compound & symmetry & case & method & remark & number of singly occupied orbitals in the +1 charge state & number of singly occupied orbitals in the -1 charge state & number of singly occupied orbitals in the -2 charge state & number of singly occupied orbitals in the -3 charge state \\
\hline
tetraboron carbide (B4C) & No. 8 & Cl at an interstitial site & r²SCAN & the spin is unsure; a lower state may be missing & 0.0 & 0.0 & 1 & 0.0 \\